First-principles data

1. monoclinic WZr3SeTe7 (No. 6): r²SCAN+rVV10 mean distance from the Zr site to its 8 nearest neighbours 3.097 Å